Calculated properties

Ag4SnSb(110) surface (space group P4/mmm), film thickness 7.8 Å | HSE06 | computed band gap: 0.00 eV
PtPdSi2 (space group Pmc21), Ge substituting for Si (next to 2 Pd, 4 Pt and 2 Si), 25% Ge | r2SCAN | lattice constant a: 3.562 Å | lattice constant b: 6.094 Å | lattice constant c: 5.643 Å | mean distance from the doped site to its 8 nearest neighbours: 2.651 Å | change in volume per atom: 2.410 %
Hf4C2AsS (space group P-6m2) | optB88-vdW | density of states within about 0.2 eV of the Fermi level: 0.349 states/eV per atom
Cd2ZnSSe2 (space group Pm), Br-on-Se substitution (site 3 of 4), 1 out of 8 | r²SCAN+D3(BJ)+SOC (remark: doubtful: it includes the strain energy of another functional's geometry) | substitution energy: 0.94 eV
Ru2Co (space group P-6m2), (11-20) surface, 6.6 Å film | HSE06 | net moment: 1.30 μB per atom
MgY4Zn2Al (space group R-3m) | r2SCAN | lattice constant a: 5.142 Å | lattice constant c: 25.29 Å | density: 4.626 g/cm³ | mean distance to the nearest neighbour: 3.094 Å | shortest distance between two atoms: 3.062 Å
Rb2CdZn2S4(010) surface (space group C2/m), film thickness 3.9 Å | HSE06 | computed smallest direct gap: 3.624 eV
hexagonal moly disilicide, Re-on-Si substitution, 1 out of 18 | PET-OMAD-S (machine-learned potential) | substitution energy: 2.47 eV